DFT results

| compound | symmetry | method | energy of formation [eV per atom] |
|---|---|---|---|
| K2RhO2F | P-3m1 | SevenNet-0 (machine-learned potential) | -1.6 |